Computed values

- Au5SiP (P4/mmm): PBEsol formation enthalpy 0.15 eV per atom
- half-Heusler LiCdP (F-43m): r2SCAN formation enthalpy -0.57 eV per atom
- Cd$_2$SbI (No. 122): r2SCAN formation enthalpy -0.39 eV per atom
- CsRb$_2$Ir$_3$Se$_6$ (No. 8): HSE06 formation enthalpy -0.76 eV per atom
- NaCuF2 (R-3m): mBEEF formation enthalpy -2.14 eV per atom
- Mg$_2$ZrAu$_4$Ge (No. 123): SevenNet-0 (machine-learned potential) formation enthalpy -0.44 eV per atom
- MgPt$_2$Ni (No. 65): PBEsol formation enthalpy -0.44 eV per atom
- Ga$_2$Se$_2$S (No. 8): LDA formation enthalpy -0.57 eV per atom
- ordered Mg$_{0.5}$Hg$_{0.5}$S (No. 156): MS2 (remark: doubtful: it includes the strain energy of another functional's geometry) formation enthalpy -0.83 eV per atom
- Hf2TaW2N5 (P3m1): PBEsol formation enthalpy -1.00 eV per atom
- Zn$_6$S$_2$TeSe$_3$ (No. 1): PBEsol formation enthalpy -0.66 eV per atom
- TiAgAl$_2$ (No. 225): PET-OMat-S (machine-learned potential) formation enthalpy -0.09 eV per atom